First-principles data

| Compound | Method | Mean Bader charge on titanium atoms [e] | Mean Bader charge on carbon atoms [e] |
|---|---|---|---|
| B1 TiC | r2SCAN meta-GGA | 1.79 | -1.79 |